Computed values

rhombohedral LaPb2SbO6 in R-3 | r²SCAN | mean Bader basin volume (Pb) 22.3 Å³ | mean Bader basin volume (La) 18.4 Å³ | mean Bader basin volume (Sb) 9.0 Å³ | mean Bader basin volume (O) 14.1 Å³
hexagonal cesium arsenide (Cs3As) in P63cm | r2SCAN+rVV10 | mean Bader basin volume (Cs) 42.0 Å³ | mean Bader basin volume (As) 55.7 Å³
hexagonal CaAgBi intermetallic in P-62m | r2SCAN+rVV10 | mean Bader basin volume (Ca) 15.1 Å³ | mean Bader basin volume (Ag) 24.5 Å³ | mean Bader basin volume (Bi) 38.0 Å³
orthorhombic La2Pt9In intermetallic in Cmmm | r²SCAN | mean Bader basin volume (La) 20.4 Å³ | mean Bader basin volume (Pt) 19.2 Å³ | mean Bader basin volume (In) 15.9 Å³
tetragonal MoPd6Ga intermetallic in P4/mmm | r²SCAN | mean Bader basin volume (Mo) 13.4 Å³ | mean Bader basin volume (Pd) 15.4 Å³ | mean Bader basin volume (Ga) 12.4 Å³
wurtzite-stannite CdLi2GeS4 | r²SCAN | mean Bader basin volume (Li) 3.6 Å³ | mean Bader basin volume (Cd) 20.4 Å³ | mean Bader basin volume (Ge) 12.8 Å³ | mean Bader basin volume (S) 32.5 Å³
LaRh2As2 in P4/nmm | r²SCAN | mean Bader basin volume (La) 20.7 Å³ | mean Bader basin volume (Rh) 18.4 Å³ | mean Bader basin volume (As) 17.9 Å³
orthorhombic La2MgBi5 intermetallic in Cmmm | r2SCAN+rVV10 | mean Bader basin volume (La) 23.8 Å³ | mean Bader basin volume (Mg) 10.0 Å³ | mean Bader basin volume (Bi) 36.6 Å³
monoclinic SbF5 in C2/c | r2SCAN+rVV10 | mean Bader basin volume (Sb) 8.5 Å³ | mean Bader basin volume (F) 14.9 Å³
Ba4Ag3Au in Pmm2 | r²SCAN | mean Bader basin volume (Ba) 33.0 Å³ | mean Bader basin volume (Ag) 37.9 Å³ | mean Bader basin volume (Au) 39.6 Å³
SrAgP3O9 in P-1 | r²SCAN | mean Bader basin volume (Ag) 18.8 Å³ | mean Bader basin volume (Sr) 16.4 Å³ | mean Bader basin volume (P) 2.9 Å³ | mean Bader basin volume (O) 16.0 Å³
monoclinic titanium carbide (Ti10C9) in C2/c | r²SCAN | mean Bader basin volume (Ti) 8.7 Å³ | mean Bader basin volume (C) 12.9 Å³